Calculated properties

When gaseous PdF(acac)⁺ (doublet, cation of: (acetylacetonato)fluoropalladium) is calculated with PBE0-D3(BJ)//ωB97X-D3(BJ), the electronic energy of the quartet relative to the doublet is 0.47 eV.